Calculated properties

Crystal  Symmetry  Case  Functional  Density of states N(E) averaged over approximately EF ± 0.2 eV [states/eV per atom]
Sn3Se4  #12  -  r2SCAN+D3(BJ)  0.383
Ca2Ir4ZnSi3  #115  on the lattice of Ca2Ir4ZnGe3  optB88-vdW  0.344